GGA-PBEsol gives trigonal AuCu3Sn2Bi2 [P3m1] a calculated band gap of 0.00 eV.